SCAN gives an atomically thin sheet of SnBiSbSe₄ an ionisation energy of 5.68 eV.
DFT-HSE06 predicts that the tetragonal YScN₂ (110) surface in P4/mmm, #123 (11.7 Å slab) has an ionisation energy of 3.72 eV.
HSE06@PBE predicts that the (110) surface of zircon-type LuPO4 in I41/amd (9.6 Å film) has an ionisation energy of 8.90 eV.
DFT-PBEsol predicts that a (001) thin film of Cu₂S (about 8 Å thick, with gold in place of the outermost copper) has an ionisation energy of 4.76 eV.
DFT-PBE predicts that the trigonal In₂GaSbAs₂ (112̄0) surface in P3m1, #156 (6.6 Å slab) has an ionisation energy of 4.82 eV.
vdW-DF predicts that the hexagonal SiC (112̄0) surface in P6̄m2, #187 (7.7 Å slab) has an ionisation energy of 5.30 eV. Measurements on SiC (cubic, F-43m) find an ionisation energy of 7 eV (photoemission threshold).
DFT-PBE predicts that the trigonal InGaSb₂ (112̄0) surface in P3m1, #156 (6.7 Å slab) has an ionisation energy of 4.87 eV.
DFT-r2SCAN gives the rhombohedral Ca₂PI (112̄0) surface in R3̄m, #166 (8.6 Å slab) an ionisation energy of 3.94 eV.
PBE+D3 gives an atomically thin sheet of hexagonal InGaSe₂ in P6₃mc, #186 (1L nanosheet) (remark: doubtful) an ionisation energy of 5.86 eV.
HSE06@PBE predicts that an atomically thin sheet of rhombohedral InGaSSe in R3m, #160 (N = 2 layers) (remark: doubtful) has an ionisation energy of 6.62 eV.
HSE06@PBE predicts that a sheet of H2CdO2 in P-3m1 (1 layer) has an ionisation energy of 5.73 eV.
DFT-PBEsol predicts that the monoclinic In₃PAs₂ (100) surface in C2, #5 (18.9 Å slab) has an ionisation energy of 4.92 eV.